At the r2SCAN+rVV10 on rescaled rev-vdW-DF2 geometries level, Rh_Mo defect 1.2 Å beneath the Si-terminated hexagonal MoSi₂(10-11) surface (remark: the same calculation in rev-vdW-DF2 missed its lab check on pure metals) shows a Rh_Mo defect formation energy with chemical potentials from solid Rh and solid Mo of -0.37 eV and an energy of segregation from the corresponding site 4.6 Å deep to this site (negative if favorable) of -0.76 eV.
At the rev-vdW-DF2 level, tantalum incorporated substitutionally at one lattice site 2.0 Å into ferromagnetic nickel from its (111) surface (remark: this method missed its lab check on pure metals) shows an energy to replace one nickel atom with tantalum, using solid tantalum and ferromagnetic solid nickel as reservoirs of -1.28 eV and an energy of segregation from the corresponding site 4.0 Å deep to this site (negative if favorable) of -0.31 eV.
According to r2SCAN+rVV10 on rev-vdW-DF2 geometries, an ordered monolayer of the sulfonic acid C10H5F17O3S (R-SO3H → RSO3* + ½ H2, R = 1H,1H,2H,2H-perfluorodecyl) on bare Au(111) substrate (2.29 molecules per nm², 1 per cell) (remark: not checked against measurements; without the herringbone reconstruction) has a per-molecule reaction energy ΔEr (from the uncoated surface and gaseous reactant, ΔEr < 0 favorable) of -0.94 eV and a work function of the unfunctionalized surface of 5.28 eV.
According to HSE06 ΔSCF on r2SCAN+rVV10 geometries, a P atom (in Cl2P; bonded to 2 Cl, and to Ge of the surface) of reacted PCl3 (split into Cl2P (on Ge) and Cl (on Ge)) on clean Ge(100)-p(2×2) with buckled dimers (coverage 0.78 per nm²) (remark: its lab check passed, but had no case like this; other products may be lower; less sure, as electrons probably drifted into a level that the hole pulls down) has an EB(P 2p3/2) (adsorbate-free surface E_vac = 0, calibrated to one experimental line) of 136.18 eV.
At the r2SCAN+rVV10 level, a bilayer of ZrSSe (S-Zr-Se from the bottom) on GaSe sliding from AbbA BcA to AbbA CaB stacking (sites lettered from the bottom, anions in capitals, strained to a common lattice) (remark: not checked against measurements) shows an interlayer binding energy (in AbbA BcA stacking) of 15.99 meV/Å², a sliding barrier out of AbbA BcA stacking of 20.07 meV per unit cell, a sliding barrier per area (out of AbbA BcA stacking) of 1.655 meV/Å² and a sliding energy barrier from AbbA CaB stacking of 6.80 meV per unit cell.
At the hybrid DFT (HSE06) level, B on Mg's site next to Sc on Mg's site in MgO (space group Fm-3m) (charge -1, spin 1/2, about Cs symmetry, nucleus: Mg with 6 O at 2.05 to 2.12 Å, 3.31 Å from the atom with the most spin) shows a ²⁵Mg quadrupolar coupling constant CQ of -0.81 MHz, an integrated spin magnetization in the atom's Voronoi volume of 0.006 electrons, a s contribution to the site's PAW-sphere spin magnetisation of 0.002 electrons, a spin-up minus spin-down p occupation in the atom's PAW sphere of 0.001 electrons and a d-projected spin magnetization within the atom's PAW sphere of 0.001 electrons.
At the hybrid DFT (HSE06) level, interstitial O near the interface of orthorhombic Hf0.5Zr0.5O2(100) on amorphous Al2O3 (0.6 Å into the orthorhombic Hf0.5Zr0.5O2 from interface 1, bonded to 1 Hf + 1 O + 1 Zr at charge 0, bonded to 2 Al + 1 Hf + 1 Zr at charge -2) (remark: one site in one model; the defect moves or rebonds away from this site; its depth differs with its charge; this method missed its lab check) shows an effective correlation energy U for defect charge q = -1 of -1.05 eV.
At the DFT (r2SCAN) level, zinc blende GaN with Li on 8.33% of the cation sites and Si on 16.7% of the cation sites (stress-free, one quasi-random Ga36Si8Li4N48 cell) (remark: not checked against measurements) shows an a of 4.443 angstrom.
At the HSE06 ΔSCF on r2SCAN geometries level, a random atom in amorphous phase of InGaZnO₄ (3 K/ps quench) (defect-free) (remark: not checked against measurements; a learned potential made the glass) shows a ΔEB(O 1s) averaged over the 7 sites with a first coordination shell of 1 In and 2 Ga, measured from the mean O value in the film without defects of 0.19 eV, a mean O 1s core-level binding-energy shift over the 8 sites bonded to 1 In, 1 Ga and 1 Zn (relative to the O mean in the defect-free film) of -0.16 eV, a ΔEB(O 1s) averaged over the 3 sites with a first coordination shell of 1 In and 3 Zn, measured from the mean O value in the film without defects of -0.10 eV, a Zn 2p XPS binding-energy shift from the element's mean in the defect-free film (16-site average) of 0.02 eV and a lowest of 16 site-resolved zinc 2p binding-energy shifts, with the zinc mean in the defect-free film taken as zero of -0.60 eV.
According to r2SCAN ΔSCF on r2SCAN+rVV10 geometries, an F atom (in C4F5; bonded to C, and to Ru of the surface) of reacted hexafluorobutadiene (split into F (on Ru) and C4F5 (on O and Ru)) on Ru(0001), with a quarter layer of O in hcp hollows (2×2) (coverage 0.99 per nm²) (remark: not checked against measurements; other products may be lower) has an EB(F 1s) plus adsorbate-free surface work function, minus EB of F bonded to C in gaseous C₄F₆ (F–C 1.31 Å) of -4.19 eV, an initial-state part of the F 1s shift (relative to F bonded to C in gaseous C4F6, F-C 1.31 Å, after adding the adsorbate-free surface's work function) of -0.84 eV and a final-state (screening) part of the F 1s shift (relative to F bonded to C in gaseous C4F6, F-C 1.31 Å, after adding the adsorbate-free surface's work function) of -3.35 eV.
According to RPBE at r2SCAN's lattice, hydrogen at an interstitial site (Hᵢ) in zircon-type ZrSiO₄ (charge -1, C2h symmetry) has an interatomic distance d_H–Si from the defect H, averaged over 2 adjacent Si atoms of 1.613 angstrom.
According to r2SCAN+rVV10 in VASP, one W adatom on graphene stretched biaxially by 1.5% (remark: this method missed its lab check on barriers; functionals disagree on its spin) has an activation energy for adatom hopping along the easiest direction of 0.013 eV.